Computed values

* Sr2Ru4Ge2AsP (Amm2), -2% biaxial strain in the (100) plane: DFT (r2SCAN) longest Ge–neighbour distance in the first coordination sphere 2.430 Å, strain perpendicular to the (100) plane 0.845 %